Computed values

Calculations on SiF2CH3(ads) on TiSi2(021) (C49 structure, Si termination, a < c < b) with rev-vdW-DF2 yield a d_min(Si_ads-Si_surf) of 2.34 Å, a C-H bond length of the adsorbed species of 1.10 Å, a C-Si bond length of the adsorbed species of 1.85 Å and a maximum Si–F bond distance in the adsorbate of 1.63 Å.

With rev-vdW-DF2, we obtain for SiH2I adsorbed on Si-terminated hexagonal MoSi2(10-11) (remark: the surface itself rearranges; some starts fell apart, so it may be short-lived) a d_min(Si_ads-Si_surf) of 2.33 Å, a d_min(Si–Mo), adsorbate Si to surface Mo of 2.65 Å, a d_min(H–Mo), adsorbate H to surface Mo of 1.83 Å, a maximum Si–H bond distance in the adsorbate of 1.68 Å and a Si-I bond length of the adsorbed species of 2.53 Å.